BaTl2Se2O8 (space group R-3m), [0001], [11-20] shear strain component = +1.8% by PBEsol -> me* 0.56 m_e
Zn2Ge3O8 (space group C2/m) by PBEsol -> bulk modulus B 161 GPa
Na2AgTl3S6 (space group C2/m), ε_biax = +0.75% in the (001) plane by PET-MAD-S 1.6 (machine-learned potential) -> E_strain 0.819 meV/atom, direction-averaged in-plane stress σip (positive for tension) 0.786 GPa
LaYO3 (lanthanum yttrium oxide) (space group P2/c) by PBEsol -> me* 1.81 m_e
InGa5BN7 (space group R3m) by evGW0@r2SCAN -> calculated lowest direct bandgap 1.712 eV
SrPbSn2O6 (space group I-42m) by LAK -> direction-averaged hole mass mh (harmonic mean) 1.605 m_e, 50th-percentile optical transition energy 7.895 eV
Li6PO5Br (space group F-43m) by DD-RSH-CAM -> calculated lowest direct bandgap 9.060 eV
Mg2Sc2Co (space group I4/mmm) by PBEsol -> density of electronic states g(E) within roughly 0.2 eV on either side of the Fermi level 0.601 states/eV per atom, electron spin polarization in an energy window around EF -0.69 %, G_VRH 23.40 GPa, Hill-averaged Young's modulus 61.68 GPa, second-order elastic constant C11 115.6 GPa, second-order elastic constant C12 24.63 GPa
Bi2Ge2Se7 (space group C2/m) by LDA (remark: doubtful: it relaxed to a cell whose proportions differ from the given one's by over 8%) -> density of electronic states g(E) within roughly 0.4 eV on either side of the Fermi level 0.447 states/eV per atom
TiCr2Pt9 (space group P4/mmm) by HSE06 -> cell volume per atom 14.9 Å³ per atom
CuScS2 (space group P-4m2) by r2SCANh -> strong optical absorption onset E_onset at 10 μm⁻¹ 2.986 eV, spectral reflectance at 589 nm 23.64 %, real refractive index (589 nm) 2.892, imaginary refractive index (589 nm) 0.000, real refractive index (193 nm) 2.169, imaginary refractive index (193 nm) 1.331
Ba4Nb2O9 (space group P63/m) by r2SCAN -> calculated band-gap energy 4.11 eV